## solid Cu(C7H11N2)(C5H12Si) (C7H11N2 has SMILES CC([NH-])=CC1=NCCC1, C5H12Si has SMILES C=C[Si](C)(C)C), molecular solid crystallizing in P21/c, primitive cell containing 4 formula units
rev-vdW-DF2 results
ρ: 1.348 g/cm^3
length of the unique-axis lattice vector: 5.680 angstrom
lowest optical phonon frequency ω_opt(Γ): 22 cm^-1

## Mn-doped tetragonal (P42/nmc) HfO2 with Mn on 6.25% of cation sites and compensating vacancies on 3.12% of O sites, stress-free, Hf30Mn2O62 SQS supercell, one configuration
r2SCAN+rVV10 results
remark: the tetragonal cell is distorted, and is tetragonal only on average
mass density: 10.158 g/cm^3
effective polar phonon wavenumber: 258 cm^-1

## solid Sr(C14H23)2(thf) (C14H23 has SMILES CC(C)c1cc(C(C)C)c(C(C)C)[cH-]1), molecular solid crystallizing in C2/c, primitive cell containing 2 formula units
rev-vdW-DF2 results
ρ: 1.202 g/cm^3
length of the unique-axis lattice vector: 12.398 angstrom

## monoclinic (P21/c) HfO2 with N on 1.56% of the anion sites and F on 1.56% of the anion sites, stress-free, Hf32O62NF cell
r2SCAN+rVV10 results
mass density: 10.176 g/cm^3
effective polar phonon wavenumber: 348 cm^-1